At the MACE-MPA-0 (machine-learned potential) level, BiPb₂TaO₆ (Fm3̄m) (remark: without LO-TO splitting) shows a highest-frequency Γ mode without LO–TO splitting of 801 cm-1.
At the DFT (PBE) level, Y₂GaN₃ (I4/mmm) (remark: without LO-TO splitting) shows a highest-frequency Γ mode without LO–TO splitting of 692 cm-1.
According to PBE+D3(BJ), TiS₂ (P3̄m1) (+1% (0001) biaxial strain) (remark: without LO-TO splitting) has a highest-frequency Γ mode without LO–TO splitting of 374 cm-1.
According to DFT (PBE), an ultrathin sheet of HfTaSe₄ (under an in-plane biaxial strain of +3%) (remark: without LO-TO splitting) has a highest-frequency Γ mode without LO–TO splitting of 227 cm-1.
According to PET-OMat-S (machine-learned potential), Ti₃IrSi₄ (Pm) (remark: without LO-TO splitting) has a highest-frequency Γ mode without LO–TO splitting of 429 cm-1.
According to PET-OMat-S (machine-learned potential), Ge₃Si (P4̄m2) (remark: without LO-TO splitting) has a highest-frequency Γ mode without LO–TO splitting of 382 cm-1.
At the DFT (PBE) level, an ultrathin sheet of GeS (remark: without LO-TO splitting) shows a highest-frequency Γ mode without LO–TO splitting of 335 cm-1.
According to SevenNet-l3i5 (machine-learned potential), InAlAsBi (R3m) (on the lattice of InAlAsSb) (remark: without LO-TO splitting) has a highest-frequency Γ mode without LO–TO splitting of 324 cm-1.